Relaxed structures from a DFT study of interstitial O near the interface of amorphous Al2O3 on amorphous InGaZn4O7

They can include metastable forms and reference structures, such as a clean host or a free molecule. Learned potentials proposed many of the starting structures, and made any amorphous part.

A periodic cell (Al104Ga22In22O311Zn88, charge +2), relaxed in HSE06:
547
Lattice="11 11 0 -11 11 0 0 0 25.5228" pbc="T T T"
Zn 3.568 4.388 0.038
Al -7.38 12.349 0.028
Al 3.622 12.357 0.033
Zn 3.581 15.401 0.04
Zn 0.556 1.337 0.181
O -2.443 7.763 0.163
Zn 0.559 12.357 0.173
O -5.483 14.886 0.157
O 5.531 14.9 0.167
O -2.437 18.759 0.171
Al -0.314 4.584 0.334
Al -0.311 15.602 0.336
Zn 2.24 17.972 0.35
Zn 2.237 6.977 0.371
Zn -0.489 7.904 0.417
Zn -5.913 8.638 0.352
Zn 5.095 8.645 0.378
Zn -0.478 18.915 0.423
Ga -4.357 11.5 0.486
Ga 6.653 11.5 0.502
O -4.006 9.73 0.567
O 7.005 9.73 0.571
In -3.43 5.823 0.652
In -3.423 16.829 0.66
O -7.8 8.838 0.761
O 3.205 8.847 0.776
O 3.001 5.61 1.422
O -4.988 7.201 1.403
O 6.024 7.202 1.42
Zn -2.377 13.307 1.395
Zn 8.629 13.29 1.415
O 2.997 16.615 1.424
O -7.039 12.864 1.685
O 3.964 12.868 1.692
O -0.558 1.553 1.826
O -0.565 12.56 1.818
O -3.221 3.972 2.054
O -0.132 4.474 2.119
O 0.881 7.598 2.089
In -3.257 8.442 2.098
In 7.752 8.455 2.108
O -4.121 12.364 2.091
O 6.875 12.36 2.107
O -3.225 14.991 2.054
O -0.134 15.486 2.121
O 0.871 18.598 2.078
In -5.275 14.191 2.247
In 5.731 14.195 2.257
Zn 4.47 6.519 2.365
Zn 4.47 17.52 2.365
O -2.337 6.581 2.541
Zn 1.367 5.694 2.563
Zn -8.637 8.89 2.605
Zn 2.377 8.894 2.609
Zn 1.371 16.703 2.572
O -2.31 17.604 2.57
Zn -0.303 10.892 2.763
Zn 10.731 10.894 2.794
O -1.462 9.341 2.945
O -1.463 20.367 2.939
O -9.311 10.679 3.035
O 1.678 10.685 3.032
Ga -7.937 11.951 3.034
Ga 3.063 11.963 3.037
Zn 0.343 13.795 3.15
Zn 0.343 2.787 3.152
O -6.112 15.87 3.293
O 4.889 15.874 3.301
Zn -0.5 7.681 3.518
Zn -0.523 18.682 3.506
In -2.056 4.816 3.621
O -7.206 7.899 3.613
O 3.805 7.904 3.616
O -4.037 9.551 3.64
O 6.957 9.576 3.637
In -2.043 15.82 3.629
O 2.187 2.438 3.794
O -6.576 10.995 3.805
O 4.398 11.006 3.839
Zn -4.666 11.614 3.819
Zn 6.308 11.631 3.845
O 2.183 13.437 3.803
O 1.962 5.457 4.437
Zn -5.731 8.943 4.419
Zn 5.285 8.942 4.437
O -5.473 13.518 4.352
O 5.529 13.532 4.363
O 1.961 16.438 4.448
In 3.452 3.86 4.602
Ga -2.346 9.97 4.595
Ga 8.649 10.004 4.585
In 3.462 14.851 4.613
O -0.787 3.388 4.689
O -0.781 14.387 4.687
Zn -5.23 5.711 4.832
O -0.718 11.134 4.767
O 10.281 11.153 4.783
Zn -5.238 16.728 4.817
O 0.935 19.356 4.823
O 0.947 8.386 4.852
O -1.032 6.31 5.01
O -1.03 17.29 5.043
Zn 2.627 7.297 5.074
Zn 1.07 10.345 5.088
Zn 2.614 18.284 5.066
Zn -9.976 10.304 5.197
O -3.409 4.994 5.273
O -3.328 11.387 5.337
O 7.671 11.416 5.349
O -3.418 16.012 5.263
O -4.631 7.359 5.558
O 6.356 7.367 5.56
In 0.388 4.833 5.725
Zn -6.703 11.512 5.672
Zn 4.256 11.479 5.72
O -2.064 8.618 5.824
In 0.393 15.819 5.753
O -2.063 19.618 5.767
Ga -2.857 6.832 5.899
Zn -1.573 12.519 5.894
Zn 9.414 12.558 5.9
Ga -2.866 17.859 5.895
In -4.543 14.229 6.138
O -6.355 15.638 6.061
O 4.648 15.628 6.082
O -5.979 9.722 6.192
O 5.052 9.729 6.203
O 2.4 11.206 6.205
O -8.556 11.253 6.165
In 6.441 14.206 6.182
In -0.217 7.946 6.573
In -0.24 18.923 6.553
O 1.805 3.597 6.675
O 1.79 14.582 6.716
O 3.252 18.676 6.846
Zn 1.521 1.683 6.948
O 3.263 7.685 6.851
Zn -4.381 10.753 6.865
Zn 6.624 10.78 6.89
O -5.592 12.438 7.018
O 5.371 12.44 7.031
Zn 1.524 12.657 7.029
O -2.808 13.438 7.091
Zn -5.665 8.087 7.204
Zn 5.337 8.107 7.223
O 8.183 13.436 7.15
Zn -8.147 9.579 7.342
O 0.552 6.146 7.422
Zn 2.809 9.568 7.42
O 0.547 17.171 7.448
O 0.791 20.475 7.385
O -0.283 1.491 7.558
O 0.807 9.363 7.595
O -0.293 12.425 7.586
O -2.287 6.822 7.726
O -2.289 17.897 7.73
Zn 4.678 5.098 7.948
Zn 4.675 16.097 7.97
Zn 2.307 6.795 8.245
O -4.754 15.007 8.168
O 6.244 15.012 8.202
Zn 2.326 17.782 8.257
O -4.241 9.608 8.407
O 6.763 9.61 8.42
Zn -1.298 2.841 8.534
Ga 1.96 3.827 8.522
O -5.395 6.731 8.536
O 5.608 6.729 8.537
Zn -6.79 12.144 8.524
Zn -1.298 13.834 8.466
Zn 0.058 21.821 8.516
Zn 0.077 10.794 8.632
Zn 4.239 12.174 8.59
Ga 1.969 14.824 8.57
Zn -4.061 13.276 8.695
Zn -3.694 16.618 8.735
Zn -3.687 5.58 8.824
Zn 6.995 13.337 8.798
O -7.153 10.262 8.89
O 3.832 10.284 8.94
O -8.418 13.129 8.901
O 2.555 13.1 8.917
Zn -0.752 5.692 8.958
Zn -0.729 16.733 8.992
O 3.124 5.095 9.115
In -2.69 8.448 9.063
O 3.121 16.12 9.138
In 8.286 8.458 9.164
O -2.204 15.456 9.218
O -2.204 4.418 9.368
O 0.411 3.991 9.458
O 0.398 15.021 9.459
O -1.502 10.053 9.628
O 9.551 10.065 9.614
O 2.402 7.646 9.918
O -5.343 12.344 9.888
O 5.711 12.367 9.945
O 2.237 18.739 9.88
Zn -5.309 10.185 10.037
Zn 5.654 10.185 10.04
O -2.459 12.992 10.005
O -9.796 10.969 10.139
O 8.607 12.981 10.09
O -0.539 7.07 10.3
O 1.157 10.916 10.282
O -3.449 7.066 10.401
Zn -5.45 7.23 10.4
Zn 5.541 7.22 10.412
O -0.632 18.063 10.428
O -3.459 18.027 10.45
In -8.144 9.573 10.629
In 2.834 9.561 10.695
Ga -2.463 11.297 10.692
Ga 8.559 11.277 10.709
In -8.852 12.684 10.944
Ga -2.6 14.666 10.894
In 2.159 12.638 10.993
Ga -2.564 3.627 11.122
Ga 1.096 7.198 11.09
Ga 1.045 18.218 11.145
Zn 3.457 5.084 11.162
O -6.25 8.806 11.21
O 4.759 8.793 11.232
O 7.216 10.23 11.241
Zn -0.104 21.01 11.2
Zn -0.256 9.842 11.334
O -3.85 10.371 11.33
O -4.372 14.761 11.349
Zn 3.488 16.079 11.26
Zn 0.367 4.329 11.428
Ga -5.596 13.374 11.362
Ga 5.407 13.43 11.406
O 6.628 14.835 11.39
Zn 0.417 15.357 11.446
O 3.71 14.148 11.491
O -7.276 14.154 11.576
Zn -2.026 6.935 11.73
O -7.622 11.25 11.813
O 3.496 11.259 11.822
O -1.441 15.742 11.806
Zn -2.077 17.787 11.842
O -1.423 4.891 11.883
O -6.025 6.125 11.963
O 4.915 6.082 11.952
O 0.638 2.517 12.121
O 1.695 5.698 12.089
O 1.191 8.757 12.054
O -1.29 11.3 12.096
O 0.694 13.57 12.139
O 1.723 16.737 12.075
O 1.043 19.799 12.074
O 9.687 11.134 12.183
O -1.591 8.629 12.661
Zn -4.512 5.262 12.793
Zn -4.641 16.127 12.765
O -2.5 2.529 12.901
Ga -0.854 1.716 13.021
Zn 4.758 7.836 12.971
Zn -6.218 7.865 12.976
Zn -3.229 9.626 12.995
Zn 7.686 9.698 13
Ga -0.8 12.768 13.017
O -5.433 12.487 13.069
O 5.628 12.593 13.148
O -2.473 13.595 13.124
O -1.964 19.289 13.312
Al -6.985 11.51 13.401
Al 4.09 11.515 13.435
O -3.066 16.953 13.55
O -2.994 6.249 13.621
Zn 0.022 8.585 13.715
Zn -1.801 15.536 13.744
Zn -0.053 19.581 13.73
Zn -1.336 5.285 13.824
O 3.026 7.52 13.911
Zn -6.772 14.234 13.911
O 3.076 18.559 13.87
Al 2.002 6.07 13.99
O 6.391 8.379 14.044
O -4.585 8.445 14.086
Ga -3.926 13.048 14.129
Ga 7.132 13.365 14.137
Zn 4.316 14.222 14.079
Al 2.069 17.089 14.055
Zn 1.432 2.685 14.171
O -7.912 12.694 14.217
O 3.128 12.668 14.228
Zn 1.517 13.749 14.158
O 2.787 15.446 14.244
O 2.775 4.478 14.31
O 0.282 6.698 14.295
O -4.853 14.813 14.306
O 6.237 15.03 14.343
O 0.408 17.802 14.332
O -0.279 3.884 14.441
O -6.778 10.02 14.358
O 4.223 9.979 14.381
O 0.142 12.26 14.436
O 0.031 1.253 14.493
O -0.227 14.93 14.479
O 7.192 10.687 14.639
O -3.785 10.845 14.587
Al -3.121 18.431 14.571
O 1.25 20.696 14.8
Al -8.156 8.939 14.936
O 1.246 9.646 14.85
Al -3.41 7.362 14.963
Al 2.853 8.917 14.969
Al -5.198 9.849 15.24
O 5.183 6.654 15.287
Al 5.802 9.745 15.268
Al -10.687 10.965 15.589
Al 0.367 11.018 15.572
O -4.505 17.36 15.749
O -1.958 7.875 15.838
O 7.84 12.89 15.8
O 9.67 10.298 15.941
O -3.207 12.924 15.884
O -1.294 10.45 15.989
Al 8.135 11.175 16.016
Al -4.999 15.476 15.991
Al 5.957 15.791 16.04
O 4.413 16.668 16.03
O 4.497 5.72 16.101
O 1.913 6.022 16.078
Al 0.26 6.728 16.104
Al -2.868 11.219 16.073
O 4.617 14.214 16.138
O 1.978 17 16.071
Al 0.374 17.715 16.093
O -2.16 18.633 16.066
Al -0.227 3.829 16.158
Al 2.876 4.368 16.168
O -4.177 6.421 16.209
O -6.442 14.281 16.204
Al -0.092 14.88 16.188
Al 3.06 15.397 16.166
O 1.486 3.224 16.305
O 1.587 14.245 16.296
O 3.146 8.383 16.628
O -7.837 8.453 16.581
O -5.642 11.231 16.557
O 5.337 11.187 16.578
O -0.85 5.474 16.657
O -4.637 8.957 16.673
O 6.261 8.896 16.759
O -0.679 16.489 16.763
O -3.445 15.331 16.864
O -3.562 4.194 16.968
Al -1.273 8.982 16.985
Al -1.328 19.864 16.993
O 0.336 8.224 17.08
O -10.172 11.535 17.091
O 0.927 11.54 17.07
Al 4.858 12.797 17.14
O 0.334 19.221 17.055
Al -6.151 12.814 17.174
O -1.142 2.924 17.271
O -1.092 13.983 17.259
Al 3.493 17.469 17.39
Al 3.399 6.561 17.466
Al 7.978 13.571 17.536
Al -2.946 13.672 17.527
Al 1.58 1.965 17.576
Al -2.427 5.402 17.574
Al 1.65 12.992 17.555
Al -2.255 16.456 17.587
O 7.736 10.999 17.747
Al -4.596 7.484 17.767
O -3.268 10.98 17.783
Al 1.927 19.669 17.836
O 3.131 4.774 17.912
Al 1.89 8.711 17.878
O -7.732 12.533 17.943
Al 6.385 7.613 17.967
Al -4.923 10.27 17.983
Al 6.066 10.306 18.007
O 3.308 12.54 17.97
O 3.142 15.697 17.964
O 6.188 13.376 18.218
O -4.789 13.512 18.165
O -5.991 6.6 18.427
O 4.966 6.673 18.457
O -3.278 17.595 18.466
O -3.233 6.63 18.564
O 2.404 18.194 18.613
O 2.337 7.231 18.671
O -1.492 9.455 18.683
O -1.533 20.421 18.672
O 1.107 2.976 18.935
O -8.769 10.046 18.85
O 2.232 10.072 18.884
O 1.115 13.937 18.944
O -2.172 12.922 19.047
Al -0.81 3.098 19.125
O -1.845 4.597 19.126
O -5.055 8.853 19.06
O 8.802 12.902 19.082
Al -0.759 14.095 19.125
O -1.851 15.592 19.134
O 6.025 8.907 19.175
Al 8.946 11.14 19.245
Al -2.053 11.159 19.249
O -5.883 11.227 19.298
Al -7.659 11.349 19.267
Al 3.339 11.384 19.305
O 5.098 11.18 19.359
Al 2.519 4.218 19.485
Al 2.535 15.185 19.507
Al -5.257 14.146 19.73
Al 5.744 14.113 19.742
O -4.572 15.753 20.048
O -4.556 4.716 20.053
O 1.132 5.303 20.078
Al -5.818 5.953 20.057
Al 5.152 5.977 20.088
Al -1.003 8.534 20.086
O -7.051 14.137 20.084
O 3.949 14.094 20.132
O 1.138 16.289 20.067
O 0.72 19.41 20.145
Al -1.004 19.527 20.075
Al -2.84 5.656 20.165
O 0.722 8.446 20.186
Al -2.871 16.634 20.167
O 10.676 11.249 20.261
O -0.325 11.278 20.282
Al 2.029 17.956 20.325
Al 1.987 6.985 20.375
Al -9.815 10.144 20.429
O -1.78 18.053 20.427
O -1.684 7.027 20.469
Al 1.176 10.177 20.463
O 3.547 5.592 20.631
Al -5.963 8.649 20.564
Al 5.028 8.676 20.625
O -3.233 10.841 20.565
O 7.769 10.826 20.573
O 3.572 16.58 20.633
O -8.556 11.435 20.789
O 2.443 11.449 20.831
O -0.462 3.026 20.946
Al -4.881 11.38 20.876
Al 6.126 11.37 20.904
O -7.692 8.339 20.967
O 3.305 8.346 21.001
O -0.461 14.042 20.953
O -5.092 13.11 21.14
O -5.143 7.171 21.176
O 5.843 7.178 21.197
O 5.922 13.094 21.174
Al 0.577 4.356 21.428
Al 0.585 15.37 21.434
O -5.718 10.015 21.628
Al -0.249 1.423 21.671
O -1.479 9.209 21.663
O 5.284 10.021 21.686
Al -0.249 12.445 21.691
O -1.474 20.197 21.657
Al -6.76 13.656 21.84
Al 4.268 13.639 21.872
O 2.202 3.761 22.04
O -2.624 5.563 22.028
O -2.615 16.557 22.018
O 2.195 14.771 22.051
O 1.836 17.638 22.129
O 1.83 6.645 22.156
Al -1.973 7.308 22.198
Al -2.589 10.508 22.234
Al 8.417 10.499 22.239
Al -1.988 18.311 22.181
O -10.051 10.085 22.354
O 0.939 10.105 22.388
Al 3.278 5.342 22.519
O -1.764 12.148 22.535
O 9.246 12.135 22.535
Al 3.289 16.343 22.508
Al -8.649 11.331 22.58
Al 2.346 11.343 22.619
Al -8.024 8.072 22.736
Al 2.976 8.077 22.771
O -7.038 12.163 22.753
O 3.963 12.162 22.804
O -6.285 15.1 22.809
O 4.716 15.093 22.829
O 1.071 1.626 22.93
O -0.21 4.817 22.96
O -3.369 7.946 23.004
O 7.625 7.94 23.011
O -4.171 11.347 22.965
O 6.844 11.337 22.992
O 1.065 12.641 22.957
O -0.209 15.82 22.965
O -6.785 6.837 23.149
Al -5.023 7.224 23.072
Al 5.971 7.225 23.101
O 4.209 6.83 23.165
O -0.566 18.492 23.249
Al -2.042 4.594 23.34
O -0.564 7.504 23.279
Al -2.038 15.596 23.343
Al -0.392 9.323 23.384
Al -5.938 10.574 23.367
Al 5.063 10.579 23.406
O -3.444 14.399 23.393
O 7.562 14.39 23.401
Al -0.381 20.308 23.364
O -7.743 9.856 23.471
O 3.253 9.853 23.498
Al -3.109 12.679 23.539
Al 7.906 12.672 23.55
Al 0.821 17.365 23.645
Al 0.813 6.359 23.662
Al 1.645 3.269 23.772
Al 1.649 14.291 23.781
O 8.966 9.947 23.898
O -2.047 9.963 23.902
Al -4.959 15.226 23.998
Al 6.049 15.228 24.002
O 2.274 5.091 24.087
O -5.248 8.883 24.069
O 5.75 8.873 24.092
O 2.284 16.107 24.088
O -4.462 5.89 24.206
O 1.933 7.874 24.229
O -4.464 16.885 24.215
O 1.937 18.876 24.202
Al -3.307 8.895 24.548
Al 7.703 8.892 24.555
O -7.982 13.738 24.753
O 3.014 13.751 24.772
Al -8.879 9.574 24.992
Al 2.115 9.578 25.011
O 0.393 3.166 25.095
O -1.922 4.749 25.119
O 0.293 9.543 25.094
O -5.951 11.419 25.064
O 5.052 11.415 25.093
O 0.396 14.184 25.103
O -1.923 15.75 25.123
O 0.3 20.54 25.071
O -2.995 12.484 25.258
O 8.018 12.476 25.271
O 0.343 6.152 25.425
O 0.343 17.164 25.411
O -8.823 11.322 25.49
O 2.176 11.33 25.494
